Computed values

r²SCAN predicts that Cs2Pt(BrO3)6 (space group R-3, #148) has an average volume per atom of 17.3 Å3/atom.

r²SCAN+U gives Zn4Cr3V(P2O7)4 (space group P1, #1) an average volume per atom of 11.2 Å3/atom.